Computed values

According to r2SCAN+rVV10, GaN(0001) with 3.8 × 10¹⁴ HCl/cm² adsorbed on an initial termination of 75% Ga–NH₂ and 25% Ga–NH₃ (periodic surface cell, 1.05 nm² in area) (remark: a rebuilt layer, which a real surface needn't reach; from a provisional projection; the polar slab has an unscreened field) has a mean H-N ICOHP (added H bonded to 1 N) of -8.84 eV and a mean H-N bond order ICOBI (added H bonded to 1 N) of 0.81.